r²SCAN, without spin-orbit coupling, over all directions gives YMoN3 (C2/c) an electron band mass of 1.64 m₀.

r²SCAN gives Ag2In2TeS3 (C2) a κ_ph,a (300 K, r2SCAN BTE) of 0.91 W m⁻¹ K⁻¹, a phonon thermal conductivity along b at 300 K from r²SCAN Boltzmann transport calculations of 0.67 W m⁻¹ K⁻¹, a c-axis phonon thermal conductivity κ_ph at T = 300 K (Boltzmann transport equation, r²SCAN meta-GGA) of 0.88 W m⁻¹ K⁻¹, a phonon MFP at 50% of cumulative κ_L at 300 K from the Boltzmann transport equation with r2SCAN of 26.4 nm, an isotopically pure average lattice thermal conductivity at 300 K (r2SCAN, BTE) of 0.79 W m⁻¹ K⁻¹ and a 4ph scattering rate Γ_4ph normalised by the total rate for heat-carrying modes at 300 K (BTE with r2SCAN force constants) of 28.8 %.

r²SCAN gives a (111)-oriented cubic Laves phase YCo2 surface a work function Φ of 2.60 eV.

r²SCAN predicts that orthorhombic W2Si (Fddd) has an atomic volume of 14.4 Å³/atom.